First-principles data

| Crystal | Symmetry | Functional | Incompressibility [GPa] |
|---|---|---|---|
| monoclinic KNaPb4Bi2Se4S4 | #10 | DFT-r2SCAN | 41 |